We ran one-shot HSE06 on r2SCAN+rVV10 orbitals and geometries on an unsupported (-111) nanosheet comprising 6 cationic layers of m-ZrO2 (P21/c) (bare, Al_Zr (1) and F_O (1) per 44 Å² cell, both in the outermost cation layer) (remark: the same calculation in r2SCAN+rVV10 missed its lab check) and found that its dopant segregation energy referenced to the central layers of the film (negative values favour segregation) is -1.070 eV per Al.